First-principles data

PBEsol predicts that Al₂RhW [Cmmm, No. 65] has a density of states within about 0.4 eV of the Fermi energy of 0.525 states/eV per atom, a Voigt–Reuss–Hill shear modulus of 77.97 GPa, a VRH Young's modulus of 207.6 GPa, a Poisson's ratio νH in the Hill approximation of 0.331, a vL (polycrystal) of 5.566 km s⁻¹ and a vt (polycrystal) of 2.798 km s⁻¹.